SrRh2Zn2 in I4/mmm, No. 139 by r²SCAN -> closest Rh–Rh contact distance 2.49 Å, closest Rh–Zn contact distance 2.52 Å, closest Sr–Rh contact distance 3.28 Å
Ba2Mg5Ag4 in Fmmm, No. 69 by r²SCAN -> closest Mg–Ag contact distance 2.71 Å, closest Ba–Ag contact distance 3.57 Å
LiSr3In2 in P-3m1, No. 164 by r²SCAN -> closest Sr–In contact distance 3.49 Å, closest Li–Sr contact distance 3.55 Å
Tl4AcNp3O12 in Im-3m, No. 229 by r²SCAN -> closest Np–O contact distance 1.95 Å, closest Ac–O contact distance 2.44 Å, closest Tl–O contact distance 3.11 Å
MnNi12In3 in P4/mmm, No. 123 by r²SCAN -> closest Mn–Ni contact distance 2.50 Å, closest Ni–Ni contact distance 2.50 Å, closest Ni–In contact distance 2.59 Å
C6H5Cl3KNO5Ru in P-1, No. 2 by r2SCAN+rVV10 -> closest Ru–Cl contact distance 2.36 Å, closest K–O contact distance 2.67 Å
MoCo2Ru in Pmm2, No. 25 by r²SCAN -> closest Co–Ru contact distance 2.52 Å, closest Co–Co contact distance 2.57 Å, closest Mo–Co contact distance 2.60 Å
RbSrUBr6 in P-31c, No. 163 by r2SCAN+U -> closest U–Br contact distance 2.93 Å, closest Sr–Br contact distance 3.05 Å, closest Rb–Br contact distance 3.47 Å
LaPdPt2Al2 in P-3m1, No. 164 by r²SCAN -> closest Pt–Al contact distance 2.53 Å, closest Pd–Al contact distance 2.69 Å, closest La–Pt contact distance 3.18 Å
Sc2PdCuGa4 in Amm2, No. 38 by r²SCAN -> closest Cu–Ga contact distance 2.50 Å, closest Ga–Ga contact distance 2.52 Å, closest Pd–Ga contact distance 2.54 Å, closest Sc–Cu contact distance 2.78 Å, closest Sc–Pd contact distance 2.78 Å
CsCdScSe3 in P2_1/m, No. 11 by r2SCAN+rVV10 -> closest Cd–Se contact distance 2.57 Å, closest Sc–Se contact distance 2.61 Å, closest Cs–Se contact distance 3.55 Å
Ir3Ga in I4/mmm, No. 139 by r²SCAN -> closest Ir–Ga contact distance 2.70 Å, closest Ir–Ir contact distance 2.70 Å
Rb2Pu3O8(TeO3)2 in P-1, No. 2 by r2SCAN+U -> closest Pu–O contact distance 1.77 Å, closest Te–O contact distance 1.86 Å, closest Rb–O contact distance 2.88 Å
Y4MgSe7 in Cm, No. 8 by r2SCAN+rVV10 -> closest Mg–Se contact distance 2.65 Å, closest Y–Se contact distance 2.77 Å
NiMn3O8 in R-3m, No. 166 by r2SCAN+U -> closest Ni–O contact distance 1.87 Å, closest Mn–O contact distance 1.90 Å
Cs5PtAs2 in P6_3/mmc, No. 194 by r2SCAN+rVV10 -> closest Pt–As contact distance 2.42 Å, closest Cs–Pt contact distance 3.53 Å, closest Cs–As contact distance 3.57 Å